First-principles data

| Crystal | Space group | Functional | Result |
|---|---|---|---|
| rhombohedral CoNi3Cu | R3m, #160 | r²SCAN | electric field gradient (EFG) Vzz at cobalt nuclei 2.61 ×10²¹ V/m²; asymmetry parameter η of the Co EFG tensor 0.00; modulus of the cobalt nuclear quadrupole coupling e²Qq/h 26.5 MHz; highest ν_NQR(Co) 5.69 MHz; electric field gradient (EFG) Vzz at copper nuclei -0.20 ×10²¹ V/m²; asymmetry parameter η of the Cu EFG tensor 0.00 |
| monoclinic Sr5V2N6 | C2/c, #15 | r²SCAN | electric field gradient (EFG) Vzz at vanadium nuclei -5.12 ×10²¹ V/m²; asymmetry parameter η of the V EFG tensor 0.22; modulus of the vanadium nuclear quadrupole coupling e²Qq/h 6.44 MHz; highest ν_NQR(V) 1.37 MHz |
| Cu6SnGe | Pmm2 | r²SCAN | electric field gradient (EFG) Vzz at tin nuclei 2.53 ×10²¹ V/m²; asymmetry parameter η of the Sn EFG tensor 0.24; electric field gradient (EFG) Vzz at germanium nuclei -2.41 ×10²¹ V/m²; asymmetry parameter η of the Ge EFG tensor 0.79; modulus of the germanium nuclear quadrupole coupling e²Qq/h 11.4 MHz; highest ν_NQR(Ge) 1.80 MHz |
| tetragonal FeGa4Al | I4/mcm, #140 | r²SCAN | electric field gradient (EFG) Vzz at aluminum nuclei -4.57 ×10²¹ V/m²; asymmetry parameter η of the Al EFG tensor 0.00; modulus of the aluminum nuclear quadrupole coupling e²Qq/h 16.2 MHz; highest ν_NQR(Al) 4.86 MHz |
| tetragonal Au7ZnIn2Sb2 | I4/mmm, #139 | r²SCAN | electric field gradient (EFG) Vzz at zinc nuclei 1.16 ×10²¹ V/m²; asymmetry parameter η of the Zn EFG tensor 0.00; modulus of the zinc nuclear quadrupole coupling e²Qq/h 3.42 MHz; highest ν_NQR(Zn) 1.03 MHz; electric field gradient (EFG) Vzz at indium nuclei -21.5 ×10²¹ V/m²; asymmetry parameter η of the In EFG tensor 0.00 |
| monoclinic SbNS2Cl8 | P2_1/c, #14 | r²SCAN+rVV10 | electric field gradient (EFG) Vzz at antimony nuclei -0.48 ×10²¹ V/m²; asymmetry parameter η of the Sb EFG tensor 0.77; modulus of the antimony nuclear quadrupole coupling e²Qq/h 6.32 MHz; highest ν_NQR(Sb) 1.74 MHz; electric field gradient (EFG) Vzz at nitrogen nuclei -8.06 ×10²¹ V/m²; asymmetry parameter η of the N EFG tensor 0.06 |
| orthorhombic FrGdZnSe3 | Cmcm, #63 | r²SCAN+rVV10 | electric field gradient (EFG) Vzz at francium nuclei 14.1 ×10²¹ V/m²; asymmetry parameter η of the Fr EFG tensor 0.56; electric field gradient (EFG) Vzz at gadolinium nuclei 5.53 ×10²¹ V/m²; asymmetry parameter η of the Gd EFG tensor 0.30; modulus of the gadolinium nuclear quadrupole coupling e²Qq/h 170 MHz; highest ν_NQR(Gd) 86.3 MHz |
| tetragonal MnPt6Zn | P4/mmm, #123 | r²SCAN | electric field gradient (EFG) Vzz at manganese nuclei -0.47 ×10²¹ V/m²; asymmetry parameter η of the Mn EFG tensor 0.00; modulus of the manganese nuclear quadrupole coupling e²Qq/h 3.78 MHz; highest ν_NQR(Mn) 1.14 MHz; electric field gradient (EFG) Vzz at zinc nuclei 0.14 ×10²¹ V/m²; asymmetry parameter η of the Zn EFG tensor 0.00 |
| BiSb2Se4 | Cmcm | r²SCAN+rVV10 | electric field gradient (EFG) Vzz at bismuth nuclei -47.6 ×10²¹ V/m²; asymmetry parameter η of the Bi EFG tensor 0.12; modulus of the bismuth nuclear quadrupole coupling e²Qq/h 486 MHz; highest ν_NQR(Bi) 80.9 MHz; electric field gradient (EFG) Vzz at antimony nuclei 7.24 ×10²¹ V/m²; asymmetry parameter η of the Sb EFG tensor 0.58 |
| monoclinic Tl3CeCl7 | Cm, #8 | r²SCAN+rVV10 | electric field gradient (EFG) Vzz at cerium nuclei 2.45 ×10²¹ V/m²; asymmetry parameter η of the Ce EFG tensor 0.85 |
| triclinic Li2CeSnCl8 | P-1, #2 | r²SCAN+rVV10 | electric field gradient (EFG) Vzz at lithium nuclei 0.075 ×10²¹ V/m²; asymmetry parameter η of the Li EFG tensor 0.52; modulus of the lithium nuclear quadrupole coupling e²Qq/h 0.073 MHz; highest ν_NQR(Li) 0.038 MHz; electric field gradient (EFG) Vzz at tin nuclei -8.07 ×10²¹ V/m²; asymmetry parameter η of the Sn EFG tensor 0.81 |
| cubic Ti6IrZn | Pm-3, #200 | r²SCAN | electric field gradient (EFG) Vzz at titanium nuclei 5.16 ×10²¹ V/m²; asymmetry parameter η of the Ti EFG tensor 0.77; modulus of the titanium nuclear quadrupole coupling e²Qq/h 30.8 MHz; highest ν_NQR(Ti) 6.19 MHz; electric field gradient (EFG) Vzz at iridium nuclei 0.00 ×10²¹ V/m²; electric field gradient (EFG) Vzz at zinc nuclei 0.00 ×10²¹ V/m² |